An O atom (neighbours Ga at 1.81 Å (which has 4 O), Zn at 1.90 Å (4 O), Zn at 1.93 Å (4 O); 3.65 Å from the defect) at an O vacancy holding one H (charge 0; as H on metal; the missing O was bonded to 1 In, 2 Ga and 1 Zn; nearest metals Ga at 1.8 Å, In at 2.5 Å, Ga at 2.6 Å, Zn at 2.6 Å and Zn at 3.3 Å) in a-InGaZnO₄ at a low density of 5.53 g/cm³ was studied in LAK on r2SCAN geometries (remark: not checked against measurements; a learned potential made the glass; it may ionize in a larger cell; this form is never the stable one in HSE06), where its isotropic hyperfine interaction constant of the ¹⁷O nucleus equals -62.3 MHz, its smallest-magnitude ¹⁷O A-tensor principal component equals -52.9 MHz, its intermediate-magnitude principal value of the ¹⁷O hyperfine tensor equals -53.2 MHz and its largest-magnitude principal value of the ¹⁷O hyperfine tensor equals -80.9 MHz.